Calculated properties

Calculations on a nearest-neighbor Ta$_\text{Hf}$–Si$_\text{Hf}$ pair in ordered Hf$_{0.5}$Zr$_{0.5}$O$_{2}$ (Pc) (polar orthorhombic phase, Hf and Zr in alternate (001) planes, charge 0, spin 1/2, about C1 symmetry, nucleus: Zr with 7 O at 2.06 to 2.26 Å, 3.35 Å from the atom with the most spin) with HSE06 (remark: not checked against measurements; this charge is never the stable one; the sign means little, as η is near 1) yield a quadrupole interaction constant eQV_zz/h for zirconium-91 of -19.7 MHz and an electric field gradient asymmetry parameter of 0.92.
With DD-PBE0 on HSE06 geometries, we obtain for Nb on Zr's site next to Si on Zr's site in monoclinic ZrO2 (P21/c) (charge -1, spin 1, about C1 symmetry, nucleus: Zr with 7 O at 2.07 to 2.26 Å, 3.45 Å from the atom with the most spin) (remark: not checked against measurements) a quadrupole interaction constant eQV_zz/h for zirconium-91 of -19.4 MHz.
With DD-PBE0 on HSE06 geometries, we obtain for C on O's site next to Zr on Hf's site in monoclinic HfO2 (P21/c) (charge -1, spin 1/2, on the O site with 4 Hf at a mean 2.20 Å, about C1 symmetry, nucleus: Zr with 6 O at 2.06 to 2.30 Å and 1 C at 2.18 Å, part of the defect, 2.18 Å from the atom with the most spin) (remark: this charge is never the stable one) a quadrupole interaction constant eQV_zz/h for zirconium-91 of -24.6 MHz and an integrated spin magnetization in the atom's Voronoi volume of 0.029 electrons.
With DD-PBE0 on HSE06 geometries, we obtain for Al on Si's site in ZrSiO4 (I41/amd) (charge 0, spin 1/2, about Cs symmetry, nucleus: Zr with 8 O at 2.10 to 2.36 Å, 2.36 Å from the atom with the most spin) (remark: a lower, rearranged state exists) a quadrupole interaction constant eQV_zz/h for zirconium-91 of -22.3 MHz and an integrated spin magnetization in the atom's Voronoi volume of -0.010 electrons.
Calculations on a nearest-neighbor N$_\text{i}$–Zr$_\text{Al}$ pair in wurtzite AlN (P6$_{3}$mc) (charge -1, spin 1/2, about C1 symmetry, nucleus: Zr with 5 N at 2.04 to 2.13 Å, part of the defect, 2.04 Å from the atom with the most spin) with PBEsol on HSE06 geometries (remark: this charge is never the stable one) yield a quadrupole interaction constant eQV_zz/h for zirconium-91 of -48.0 MHz and an integrated spin magnetization in the atom's Voronoi volume of 0.003 electrons.